1. orthorhombic Mn2CoCuZn4 (space group Pmmm): DFT-PBEsol (remark: doubtful: the cell and its end members may not have kept one structure) energy of mixing from MnCoZn2 and MnCuZn2 in the Pmmm structure 12.52 meV/atom